* GaAs, vacancy–Si defect pair (VGa–SiGa), charge state 0, Cs symmetry: PBEsol at r2SCAN's lattice (remark: the ground state's spin is unsure) ⟨d(Si–As)⟩ (defect Si, 4 neighbors, 64-site cell, 1 k-point) 2.408 angstrom